TiFeAs (space group P-62m) by HSE06 -> formation energy from the elements -0.33 eV/atom
orthorhombic SrCa2Zn2 (1 0 0) surface (space group Cmmm, orthorhombic), 4.4 Å slab by rev-vdW-DF2 -> surface energy per unit area 0.64 J m-2